DFT results

clean W(110), reaction Hf(OtBu)4 → Hf(OtBu)3* + OtBu* (Hf(OtBu)4 = tetrakis(tert-butoxo)hafnium) at a full inhibitor layer of 3-hexyne (bound by hexyne → C6H9* + ½ H2; 3.4 per nm²), less one molecule per cell,, supercell area of 1.48 nm²
functional: optB88-vdW//r²SCAN+rVV10
remark: not checked against measurements
ETS relative to the separated reactants: 1.52 eV
ΔETS, inhibited minus uninhibited surface, each at its best site: 3.94 eV
ΔE_rxn (separated reactants → adsorbed products): 0.53 eV